Calculated properties

Q: What does DFT (LDA) give for Al5 As2 N1 Sb2 [R3m] (at the lattice parameters of Ga5NAs2Sb2)?
A: The density of states within about 0.2 eV of the Fermi energy is 0.105 states/eV per atom.

Task: estimate the DFT-PBEsol result for Ce1 Ir2 P2 [I4/mmm].
Answer: heat of formation -0.93 eV/atom

Q: What does PBEsol+DMFT give for LaCuO3 [Pm-3m]?
A: The largest lasting magnetic moment of any d shell in the paramagnetic regime is 0.094 μ_B, the largest instantaneous d-shell moment m_inst is 0.939 μ_B and the quasiparticle mass enhancement 1/Z is 1.297.

Q: What does SevenNet-0 (machine-learned potential) give for F6 Mo1 Na1 Rb1 [P312]?
A: The Hill-averaged shear modulus G_H is 6.69 GPa, the polycrystalline Young's modulus (Hill) is 17.91 GPa, the single-crystal elastic constant C11 is 33.39 GPa, the single-crystal elastic constant C12 is 20.40 GPa, the single-crystal elastic constant C13 is 12.26 GPa and the single-crystal elastic constant C33 is 20.17 GPa.

Q: What does DFT-HSE06 give for Al3 As6 Bi2 Ga4 In1 [Cm]?
A: The calculated band gap is 0.50 eV.

Q: What does DFT-r2SCAN give for Cd8 S1 Se5 Te2 [F222]?
A: The heat of formation is -0.56 eV/atom.

Q: What does PBEsol+DMFT give for Cr1 Mo2 N4 Ti1 [Imma] (at the lattice parameters of Hf2TiCrN4)?
A: The largest lasting magnetic moment of any d shell in the paramagnetic regime is 2.841 μ_B and the largest instantaneous d-shell moment m_inst is 3.084 μ_B.

Q: What does DFT-PBEsol give for Ga3B3As4Sb2 [P3m1]?
A: The volume is 19.7 Å^3/atom.

Q: What does DFT-PBEsol give for Ba1 Cu2 Ga2 [P4/nmm]?
A: The heat of formation is -0.23 eV/atom.

Q: What does r2SCAN+D3(BJ) give for helium [Fm-3m] (under 4 GPa)?
A: The bulk elastic modulus is 17 GPa.

Task: estimate the PET-OMat-S (machine-learned potential) result for Mo1 Ni1 Pt3 [C2/c].
Answer: heat of formation -0.25 eV/atom

Task: estimate the HSE06+D3(BJ) result for C28H22O2S4 [P21/c] (under 1 GPa) (remark: doubtful: the cell isn't fully relaxed).
Answer: CBM effective mass 2.34 m_e